Al3 Co3 Cr2 O12 (No. 146); r2SCAN meta-GGA; calculated E_g^dir 1.78 eV